Relaxed structures from a DFT study of a free-standing (011) film of 3 cation layers cut from antipolar orthorhombic (Pbca) Hf0.5Zr0.5O2; indexed on a 10.0 × 5.2 × 5.1 Å cell, Hf and Zr in alternate planes, bare

They can include metastable forms, forms that only their symmetry keeps from distorting, and reference structures, such as a clean host or a free molecule. Many lattices were held, and may come from another functional. Learned potentials proposed many of the starting structures, and made any amorphous part.

A film (6 Hf, 24 O and 6 Zr atoms), relaxed in r2SCAN+rVV10:
36
Lattice="7.2856 0 0 0 10.0227 0 0 0 19.3" pbc="T T F"
O 6.814 2.457 6.988
O 1.487 5.892 7.045
O 1.65 0.449 7.215
O 5.503 5.559 7.377
Zr 3.368 5.691 7.65
O 4.946 0.476 7.698
O 3.78 3.354 7.676
O 6.592 8.464 7.751
O 3.584 7.615 7.97
Hf 7.146 0.797 8.067
Zr 3.09 1.407 8.085
Zr 5.813 3.593 8.133
Hf 7.229 6.559 8.055
Zr 4.898 8.752 8.86
O 1.326 2.082 9.205
O 7.161 4.817 9.331
O 5.903 2.168 9.536
O 3.14 5.167 9.547
O 3.458 0.161 9.729
O 0.77 7.199 9.773
O 6.859 9.832 9.99
O 5.291 7.048 10.07
Hf 1.695 3.779 10.413
Hf 0.881 8.62 11.147
O 3.054 2.631 11.248
Hf 3.527 6.398 11.179
Zr 6.703 1.548 11.297
Zr 6.762 5.839 11.301
Hf 3.255 0.735 11.593
O 0.065 3.444 11.584
O 1.734 5.47 11.628
O 2.884 8.326 11.551
O 1.202 0.522 11.958
O 4.966 5.494 12.12
O 5.12 0.87 12.25
O 7.134 7.512 12.312

A film (6 Hf, 24 O and 6 Zr atoms), relaxed in r2SCAN+rVV10:
36
Lattice="7.2856 0 0 0 10.0227 0 0 0 19.1" pbc="T T F"
O 1.69 6.365 6.992
O 1.613 0.316 7.206
O 6.864 2.791 7.185
O 5.264 5.363 7.314
O 3.839 2.756 7.706
O 5.911 7.886 7.712
Zr 3.473 6.379 7.921
Hf 7.191 6.396 7.869
O 5.351 0.416 8.064
Zr 3.298 0.931 8.082
Hf 0.062 1.104 8.14
Zr 5.52 3.596 8.282
O 3.235 8.286 8.629
O 2.69 5.109 9.24
O 1.815 1.865 9.317
O 6.988 4.896 9.31
Zr 5.315 8.696 9.44
O 0.55 7.324 9.506
O 6.589 2.411 9.839
O 4.823 6.527 9.787
O 7.218 9.857 9.771
O 3.612 0.155 10.051
Hf 1.186 3.692 10.249
Hf 1.868 8.725 10.245
O 3.191 3.464 11.068
Hf 3.405 5.633 11.149
Zr 6.588 6.29 11.134
O 6.126 8.218 11.335
Zr 6.896 1.078 11.436
O 2.74 7.492 11.413
Hf 3.08 1.507 11.486
O 1.152 5.292 11.511
O 1.591 0.072 11.767
O 0.954 2.481 11.895
O 4.988 1.258 12.097
O 5.134 5.399 12.108

A film (6 Hf, 24 O and 6 Zr atoms), relaxed in r2SCAN+rVV10:
36
Lattice="7.2856 0 0 0 10.0227 0 0 0 18.9" pbc="T T F"
O 1.318 0.641 6.991
O 1.673 5.603 6.997
O 3.742 8.42 7.227
O 6.57 3.406 7.269
O 5.44 0.435 7.354
O 3.504 2.472 7.419
O 4.886 5.425 7.358
O 6.8 7.451 7.421
Zr 3.208 0.491 7.506
Hf 7.068 5.473 7.539
Hf 7.105 1.545 7.92
Zr 3.179 6.55 7.862
Zr 5.609 8.624 8.33
Zr 4.692 3.612 8.367
O 0.988 2.283 9.429
O 2.03 7.282 9.409
O 7.022 9.81 9.425
O 3.24 0.123 9.455
O 5.644 2.226 9.502
O 3.302 4.804 9.458
O 7.069 5.131 9.472
O 4.664 7.253 9.484
Hf 1.124 8.7 10.527
Hf 1.893 3.693 10.556
Hf 3.457 6.596 11.007
Zr 6.83 1.582 11.066
Hf 3.404 0.553 11.37
O 3.127 2.517 11.42
Zr 6.872 5.593 11.4
O 7.178 7.554 11.432
O 1.235 0.45 11.594
O 1.807 5.484 11.593
O 2.941 8.462 11.644
O 0.091 3.454 11.688
O 5.299 0.65 11.905
O 4.977 5.7 11.909

A film (6 Hf, 24 O and 6 Zr atoms), relaxed in r2SCAN+rVV10:
36
Lattice="7.2856 0 0 0 10.0227 0 0 0 19.5" pbc="T T F"
O 3.429 7.463 6.983
O 1.195 1.072 7.189
O 4.568 0.644 7.62
O 3.412 3.627 7.702
O 6.225 8.524 7.704
O 5.249 5.527 7.784
O 0.992 5.852 7.805
Hf 6.706 0.529 7.884
Zr 2.914 5.845 8.009
Zr 2.74 1.775 8.248
Zr 4.145 8.69 8.306
Hf 6.653 6.685 8.635
Zr 5.133 3.82 8.94
O 6.395 2.229 8.961
O 2.63 7.457 9.429
O 2.989 0.034 9.555
O 0.153 9.97 9.607
O 1.581 2.57 9.752
O 5.066 7.546 9.767
O 6.518 4.974 9.939
O 3.654 5.038 9.969
O 4.014 2.439 10.095
O 0.264 7.266 10.576
Hf 1.548 8.832 10.57
Zr 7.273 1.662 10.948
Hf 2.505 3.694 11.198
Hf 3.877 6.777 11.25
Hf 3.703 0.857 11.479
O 1.439 0.504 11.745
O 5.634 0.829 11.726
Zr 7.223 5.567 11.688
O 0.469 3.534 11.846
O 3.245 8.636 11.796
O 2.126 5.663 11.901
O 5.416 6.101 12.323
O 3.21 2.462 12.517

A film (6 Hf, 24 O and 6 Zr atoms), relaxed in r2SCAN+rVV10:
36
Lattice="7.2856 0 0 0 10.0227 0 0 0 19.3" pbc="T T F"
O 6.837 2.44 6.989
O 1.508 5.868 7.042
O 1.673 0.431 7.213
O 5.523 5.54 7.377
Zr 3.389 5.673 7.649
O 4.97 0.457 7.696
O 3.8 3.333 7.676
O 6.617 8.443 7.746
O 3.605 7.597 7.964
Hf 7.17 0.78 8.065
Zr 3.114 1.386 8.084
Zr 5.832 3.575 8.132
Hf 7.253 6.538 8.053
Zr 4.923 8.731 8.854
O 1.347 2.06 9.204
O 7.18 4.797 9.33
O 5.92 2.149 9.536
O 3.161 5.146 9.547
O 3.48 0.135 9.726
O 0.793 7.179 9.771
O 6.876 9.81 9.987
O 5.309 7.032 10.071
Hf 1.72 3.754 10.415
Hf 0.894 8.595 11.149
Hf 3.547 6.379 11.177
Zr 6.718 1.525 11.295
O 3.072 2.601 11.25
Zr 6.783 5.809 11.298
Hf 3.273 0.703 11.592
O 0.084 3.423 11.581
O 1.756 5.447 11.625
O 2.898 8.307 11.559
O 1.216 0.499 11.955
O 4.984 5.465 12.112
O 5.138 0.841 12.247
O 7.15 7.482 12.311
